RbKMgCl4 [I4mm]
functional: DFT-r2SCAN
a-axis lattice constant: 4.966 Å
c-axis lattice parameter: 15.94 Å
ρ: 2.457 g/cm³
average nearest-neighbor distance: 2.694 Å

cubic Zn6HfO8 [No. 225]
functional: optPBE-vdW
average volume per atom: 11.2 Å^3/atom

tetragonal CdY2Ag [No. 123]
functional: DFT-HSE06
remark: without LO-TO splitting
maximum zone-center phonon frequency (no LO-TO splitting): 150 cm^-1

monoclinic Al6AsPS4 [No. 12]
functional: DFT-HSE06
average volume per atom: 17.0 Å^3/atom

tetragonal Cu2InGaS4 [No. 82]
functional: PET-OMAD-S (machine-learned potential)
transverse acoustic velocity v_T in polycrystalline form: 2.410 km s⁻¹
Debye temperature from elastic wave velocities: 299.5 K

tetragonal YCo2P2 [No. 139], ε_biax = -2.4% in the (100) plane
functional: PBEsol+DMFT
maximum dynamically screened moment of a d shell in the paramagnetic state: 0.344 μB
highest instantaneous on-site magnetic moment of the d electrons: 1.371 μB
QP mass enhancement: 1.632

monoclinic Ca2La2Ag2SeS5 [No. 8]
functional: DFT-r2SCAN
ρ: 4.577 g/cm³
average nearest-neighbor distance: 2.746 Å
a-axis lattice constant: 18.39 Å
lattice parameter b: 4.012 Å
c-axis lattice parameter: 8.263 Å
conventional unit-cell parameter β: 104.6 deg

monoclinic SrOBr [No. 12], at a pressure of 1.5 GPa
functional: DFT (LDA)
average volume per atom: 19.8 Å^3/atom

trigonal Be2Zn4S5Se [No. 156]
functional: MACE-MPA-0 (machine-learned potential)
E_form: -0.82 eV atom⁻¹

trigonal Cd6Zn2Se5Te3 [No. 156]
functional: DFT-PBEsol
average volume per atom: 28.8 Å^3/atom

orthorhombic SnGe4 [No. 74], ε_biax = +2.4% in the (100) plane, all other strains zero
functional: PET-OMat-S (machine-learned potential)
min. optical phonon freq. at Γ (imag. as negative): 46.56 cm^-1

MgGeP2O8 [C2/m]
functional: DFT-PBEsol
Debye temperature from elastic wave velocities: 652.3 K

trigonal Sn2NiF6 [No. 147]
functional: rVV10+SOC
net magnetization: 0.22 μ_B/atom

tetragonal CaRhNiSi2 [No. 119]
functional: DFT-PBEsol
average volume per atom: 15.6 Å^3/atom

AuB [I4/mmm]
functional: DFT-PBEsol
resistivity ρ at 300 K: 15.6 micro-ohm cm

cubic MgCd3O4 [No. 215], uniaxial [110] strain of +0.75%
functional: MACE-MPA-0+D3(BJ) (machine-learned potential)
remark: without LO-TO splitting
maximum zone-center phonon frequency (no LO-TO splitting): 495 cm^-1

TiOs2Si [Fm-3m]
functional: rSCAN
average volume per atom: 13.6 Å^3/atom

cubic Ti2CrFe [No. 225]
functional: DFT-PBEsol
C12: 110.2 GPa
C44: 55.82 GPa
largest local magnetic moment (spin contribution): 1.237 μB
VRH Poisson's ratio: 0.324
longitudinal wave speed c_L in a polycrystal: 6.453 km s⁻¹
transverse acoustic velocity v_T in polycrystalline form: 3.294 km s⁻¹

rhombohedral MgPt2Zn2Ga2 [No. 166]
functional: DFT-r2SCAN
E_form: -0.58 eV atom⁻¹

trigonal In2GaN3 [No. 164], at a pressure of 5 GPa
functional: DD-r²SCANH
computed lowest direct bandgap: 1.948 eV

trigonal SrCa2F6 [No. 162], ε_biax = +0.8% in the (0001) plane
functional: DFT-PBEsol
min. optical phonon freq. at Γ (imag. as negative): 71.17 cm^-1

rhombohedral Zn5Se2Te3 [No. 160]
functional: DFT-PBEsol
remark: doubtful
one-third of the trace of the high-frequency dielectric tensor: 8.689
n_avg (long-wavelength limit, mean over directions): 2.948

monoclinic Cd3SbBr2Cl [No. 6]
functional: sX-LDA
computed lowest direct bandgap: 0.957 eV

tetragonal Cu2InGaSe4 [No. 82], uniaxial [110] strain of +2%
functional: DFT-PBEsol
min. optical phonon freq. at Γ (imag. as negative): 58.39 cm^-1

monoclinic Sr2SnO2SeS [No. 8], ε_biax = -1% in the (100) plane
functional: DFT-r2SCAN
a-axis lattice constant: 12.21 Å
lattice parameter b: 3.852 Å
c-axis lattice parameter: 7.100 Å
ρ: 5.056 g/cm³
average nearest-neighbor distance: 2.315 Å
shortest Sn nearest-neighbour distance: 1.985 Å

Ag2ZnSiSe3S [P1]
functional: DFT-r2SCAN
one-third of the trace of the high-frequency dielectric tensor: 6.745
n_avg (long-wavelength limit, mean over directions): 2.597

monoclinic Rb2KInBr4 [No. 10], uniaxial [001] strain of -1%
functional: DFT-r2SCAN
a-axis lattice constant: 8.318 Å
lattice parameter b: 4.808 Å
c-axis lattice parameter: 8.236 Å
ρ: 3.447 g/cm³
average nearest-neighbor distance: 3.353 Å
shortest In nearest-neighbour distance: 3.335 Å

orthorhombic HgZn2SSe2 [No. 44]
functional: DFT-r2SCAN
Tr(κ_L)/3 at room temperature: 2.255 W/(m·K)
mean phonon thermal conductivity κ_ph at room temperature, excluding phonon-isotope scattering: 2.296 W/(m·K)

ZrRh2 [Fd-3m]
functional: DFT-PBEsol
remark: without LO-TO splitting
maximum zone-center phonon frequency (no LO-TO splitting): 316 cm^-1

hexagonal ScPt2Zn3 [No. 191]
functional: WC
remark: doubtful: it includes the strain energy of another functional's geometry
E_form: -0.66 eV atom⁻¹

Y3Si2 [R-3m]
functional: r²SCAN+rVV10
average volume per atom: 29.7 Å^3/atom

trigonal GeSi5C5Sn [No. 156], at a pressure of 10 GPa
functional: GFN1-xTB (tight binding)
average volume per atom: 12.3 Å^3/atom